Within DFT-PBEsol, PtBiTe (Pmn21) is found to have an elastic Debye temperature θ_D of 178.9 K.
BaPdZn2Si (I4mm) (+4.5% shear strain between [110] and [001]) was studied in HISS, where its calculated energy band gap equals 0.00 eV.
Within DFT-PBEsol, LaIrZn (P-6m2, No. 187) (+2.4% [1-100] uniaxial strain) is found to have a lowest zone-centre optic mode frequency (negative when imaginary) of 70.68 cm^-1.
CrMn2Ni (P4/mmm, No. 123) was studied in LAK, where its D(E) averaged from about 0.2 eV below to about 0.2 eV above E_F equals 1.137 states/eV per atom, its average band velocity magnitude at E_F equals 2.058 10⁵ m/s, its spin polarization ratio near the Fermi energy equals 6.47 % and its maximum spin magnetic moment on a single atom equals 3.609 μ_B.
Fr2LiScBr2Cl4 (I4/mmm, No. 139) was studied in AM05, where its harmonic mean of the directional hole effective masses equals 1.340 mₑ.
Cu2ZnSiS2Te2 (C2, No. 5) (-0.75% (001) biaxial strain) was studied in vdW-DF-cx, where its volume per atom equals 22.1 A^3/atom.
SrLi2GeS2Se2 (C2, No. 5) (-1% (001) biaxial strain) was studied in MS0, where its strain energy equals 1.588 meV atom⁻¹ and its mean in-plane normal stress in the tension-positive convention equals -0.945 GPa.
Within DFT-r2SCAN, W3Te4 (P63/m, No. 176) (+1.5% [1-100] uniaxial strain) (remark: without LO-TO splitting) is found to have a highest Γ-point phonon frequency of 207 cm^-1.